formula & space group & system & method & result \\
\hline
AuIF$_{6}$ & Fm-3m & - & DFT (PBEsol) & m$_{e}$* 0.55 m0 \\
Ca7Bi3O2 & I4/mmm & - & DFT (LDA) & enthalpy of formation -1.8 eV/atom \\
Ca$_{2}$ScAg$_{4}$Ge$_{3}$ & P-4m2 & in the unit cell of Ca$_{2}$ScPd$_{4}$Ge$_{3}$ & DFT (LDA) & calculated band-gap energy 0.0 eV \\
MnPd$_{5}$Sb & P4/mmm & - & DFT (PBEsol) & average volume per atom 16 Å^3/atom \\